Simulation summary

V2Ni4Al3Ga3 (space group I4/mmm) was studied in r2SCAN, where its density of states N(E) averaged over approximately E_F ± 0.4 eV equals 0.493 states/eV per atom.